At the DFT (PBEsol) level, monoclinic Mg<sub>3</sub>ZnSeTe<sub>3</sub> (Cm, No. 8) shows a calculated band gap of 1.55 eV.